Computed values

SrIr2B2 in Fddd, #70 / r2SCAN, for the best-conducting or the mean polarisation / lowest plasmon energy for the electric field along the most conductive direction or averaged over directions 15.57 eV
NaLi3S2 in P4/nmm / DFT-HSE06 / theoretical direct band gap 4.18 eV
AuAsI4 in C2, #5 / DFT-r2SCAN / volume per atom 40.3 Å³ per atom
Ca2ScAsO6 in C2/m, #12 / r2SCAN, of the electrons alone, at long wavelengths / real part of the refractive index 2.000 / refractive index anisotropy (Δn) 0.014
Rb2Ge2Se5 in C2/c, temperature: 300 / r2SCAN+rVV10 / κ_ph ∥ c (300 K, BTE, r2SCAN) 0.28 W/mK
NiCr2Se2S2 in C2/m, #12 / r2SCAN, averaged at 300 K / ⟨m_h*⟩ 0.70 m₀
KNb2Cl11 in P-1, #2 / r2SCAN+rVV10 with independent particles and HSE06's gap, where absorption reaches 1 per μm / photon energy at α = 1 × 10⁴ cm⁻¹ 3.46 eV
ThRuTe in F-43m / DFT-HSE06 / theoretical E_g 0.73 eV
CuZr2Se4 in Fd-3m / DFT-r2SCAN / ρ_calc 5.76 g cm⁻³ / ΔE vs. competing phases 54 meV/atom / cohesive energy per atom 4.92 eV per atom / total DOS at the Fermi energy 0.46 per eV per atom
HfS2 in P63mc / r2SCAN+rVV10 / net spin moment 0.00 μ_B/atom
CsHf2Se3F3 in P-3, #147 / r2SCAN+rVV10 / net spin moment 0.00 μ_B/atom
CsTlCl2 in Pm, #6 / DFT-r2SCAN / net spin moment 0.00 μ_B/atom
defect chalcopyrite HgIn2Te4 / DFT-r2SCAN / ρ_calc 6.15 g cm⁻³ / ΔE vs. competing phases -22 meV/atom / cohesive energy per atom 2.46 eV per atom; vs experimental value: density = 6.3 g/cm³ (defect chalcopyrite (uncertain))
HgCo2O4 in Fd-3m, #227 / r2SCAN+U / net spin moment 0.00 μ_B/atom
antifluorite dipotassium monoxide / the Bethe-Salpeter equation (on r2SCAN's bands) / E_b^BSE (lowest singlet exciton) 0.764 eV / energy offset ΔE of the lowest optically bright exciton from the lowest singlet state 0.000 meV / total oscillator strength of the first bright excitonic transition 3.01 per nm³ / lowest bright exciton oscillator strength for optimally polarised light 3.0 per nm³
LiTiO2 in I41/amd, #141 / DFT-r2SCAN / maximum on-site magnetic moment 0.29 μB / magnetic polarization J 0.00 T / modulus of the electron spin polarization P(E_F) 0.0 % / magnetic energy difference ΔE = E_other − E_FM (lowest-energy other order) -5 meV per magnetic atom
Cd3Si8C8 in P3m1, #156, wavelength: 450, thickness: 10 / DFT-r2SCAN / b* 42 / metric chroma (C*) 43 / fraction of incident solar radiation absorbed by a flat surface 46 % / visible light transmittance of a film 10 nm thick 59 % / hyperbolic bandwidth 0.35 eV / reflectance difference between polarizations at 450 nm 5 points
cubic perovskite KPaO3 / DFT-r2SCAN / static relative permittivity 19.1
Zr2OsPtSb2 in P-4m2, #115 / r2SCAN+rVV10 / maximum eigenvalue of the hole effective-mass tensor 0.58 m₀ / splitting between the top two valence bands at the VBM 0.33 eV / minimum energy separation to the next conduction band for states near the CBM 0.01 eV / minimum splitting between the top two valence bands near the VBM 0.28 eV / heavier-carrier mean m* 1.08 m₀
Ca4Si3O9(OH)2 in Ama2 / DFT-r2SCAN / net spin moment 0.00 μ_B/atom
Li2AgBiSe3 in Cc, #9 / r2SCAN+rVV10 / volume per atom 23.1 Å³ per atom
Cs3Rb2ThP3 in C2/m, #12 / DFT-HSE06 / theoretical direct band gap 1.69 eV
nadorite (PbSbO2Cl) / DFT-HSE06 / theoretical direct band gap 2.84 eV / ρ_calc 6.91 g cm⁻³ / ΔE vs. competing phases -29 meV/atom; vs experimental value: density = 7.02 g/cm³ (nadorite)
LiMo2RhPd2 in P-6m2, #187 / a learned potential, on a structure that the potential relaxed and DFT didn't / equilibrium volume V_0 from ML force field relaxation only (no DFT relaxation) 14.31 Å³ per atom / formation energy from a machine-learning potential on its own relaxed structure without DFT relaxation -0.102 eV per atom / energy relative to competing phases from a machine-learning potential, on a geometry optimized with the potential but not with DFT 135 meV/atom